First-principles data

With r²SCAN+rVV10, we obtain for Ca₄(O₂)F₆ [P6₃/mmc, no. 194] an E_f of -3.73 eV atom⁻¹. Calculations on MgZn₃Sb₈O₁₆ [C222, no. 21] with r²SCAN+rVV10 yield an E_f of -1.63 eV atom⁻¹. With DFT-r2SCAN, we obtain for Zr₂MoC₃ (zirconium molybdenum carbide) [P6₃/mmc, no. 194] an E_f of -0.72 eV atom⁻¹. With DFT-HSE06, we obtain for Al₂Si₂O₇ [P2₁/c, no. 14] an E_f of -2.99 eV atom⁻¹. In the lab, Al2Si2O7 (phase not stated) shows a formation enthalpy of -767.5 kcal/mol (298 K). With DFT-r2SCAN, we obtain for Mg₁₂GaP₃N₄ [P4/mmm, no. 123] an E_f of -0.75 eV atom⁻¹. Calculations on NiSi₃P₄ [I-42m, no. 121] with DFT-r2SCAN yield an E_f of -0.30 eV atom⁻¹. Calculations on Cu₂SbTeSe₂ [Imm2, no. 44] with DFT-r2SCAN yield an E_f of -0.11 eV atom⁻¹. Calculations on VWO₄ (vanadium tungsten oxide) [Pc, no. 7] with r²SCAN+U yield an E_f of -2.25 eV atom⁻¹. With DFT-r2SCAN, we obtain for Ba₂YBiO₆ (barium yttrium bismuth oxide) [C2/m, no. 12] an E_f of -2.67 eV atom⁻¹. Calculations on Al₅Si₃ (aluminum silicide) [Imma, no. 74] with DFT-r2SCAN yield an E_f of 0.06 eV atom⁻¹. With DFT-r2SCAN, we obtain for ThInSnSb (thorium indium tin antimonide) [P2₁/m, no. 11] an E_f of -0.56 eV atom⁻¹. With DFT-r2SCAN, we obtain for Y₂CTe [Fd-3m, no. 227] an E_f of -1.01 eV atom⁻¹.